Calculated properties

## Cd$_2$GeSiP$_4$ in I$\bar{4}$, V$_\text{P}$ center, at the defect's most favorable μ limit
r2SCAN with HSE06 band edges results
charge-state +3 formation energy (E$_F$ at the VB maximum): 1.42 eV
charge-state +2 formation energy (E$_F$ at the VB maximum): 1.39 eV
charge-state +1 formation energy (E$_F$ at the VB maximum): 1.37 eV
charge-state 0 formation energy (E$_F$ at the VB maximum): 2.18 eV
charge-state -1 formation energy (E$_F$ at the VB maximum): 3.05 eV
charge-state -2 formation energy (E$_F$ at the VB maximum): 4.95 eV

## cesium bismuth bromide perovskite, Pb$_\text{Bi}$ center, at the defect's most favorable μ limit
r2SCAN+rVV10 with HSE06 band edges results
charge-state +1 formation energy (E$_F$ at the VB maximum): 1.00 eV
charge-state 0 formation energy (E$_F$ at the VB maximum): 1.05 eV
charge-state -1 formation energy (E$_F$ at the VB maximum): 2.25 eV